infinite-layer CuCaO$_2$, +1.6% (110) biaxial strain, out-of-plane dimension fixed by r²SCAN -> average nearest-neighbor distance 2.077 Å, shortest Cu nearest-neighbour distance 1.932 Å, largest Cu–ligand distance in the first coordination shell 1.932 Å
hexagonal CdS in P6$_3$mc, No. 186 by PBEsol+D3(BJ) -> computed band gap 0.96 eV; vs measured: CdS (sphalerite, F-43m): band gap = 2.42 eV (298 K)
CdSiP$_2$ chalcopyrite, under uniaxial strain of +3.6% in the [110] direction by GGA-PBEsol -> computed band gap 0.98 eV; vs measured: unstrained CdSiP2 (chalcopyrite, I-42d): band gap = 2.2 eV (0 K)
orthorhombic Rh$_6$W$_2$MoMg$_3$ in Cmmm, No. 65 by SOGGA -> density of electronic states g(E) within roughly 0.4 eV on either side of the Fermi level 0.593 states/eV per atom, mixing enthalpy with respect to P4/mmm MgWRh$_2$ and P4/mmm MgMoRh$_2$ -2.453 meV per atom